1. monoclinic hafnium(IV) oxide (No. 14), Os-on-Hf substitution (Os_{Hf}), charge +3, spin 1/2, about C1 symmetry, nucleus: O with 1 Os at 1.84 Å and 2 Hf at 2.31 Å, 1.84 Å from the atom with the most spin: DD-PBE0 on HSE06 geometries isotropic hyperfine parameter a for ¹⁷O -7.82 MHz, ¹⁷O dipolar hyperfine coupling T (A∥ = a_iso + 2T) -18.7 MHz, eQV_zz/h at the ¹⁷O nucleus -5.85 MHz, ∫(ρ↑ − ρ↓) dV over the atom's Voronoi cell 0.105 electrons